Task: estimate the ωB97M-V/SMD//B3LYP-D4 result for the wet-etch step in which aqueous F⁻ breaks the Si-Ge bond of the SiGe cluster model Si(GeH3)(OH)2-GeH3 (3 added explicit waters, c(etchant) = 1 mol/L, along the associative path) (remark: this method missed its lab check).
Answer: E_elec(PC) rel. to isolated reactants -132.1 kJ mol⁻¹

Task: estimate the ωB97M-V/SMD//B3LYP-D4 result for the aqueous cleavage of the Si-O bond of Si(OH)2F-OSi(OH)3 (a cluster model of SiO2) by acetic acid (3 further explicit waters, etchant at 1 mol/L, associative path) (remark: this method missed its lab check).
Answer: E_elec(PC) rel. to isolated reactants -28.2 kJ mol⁻¹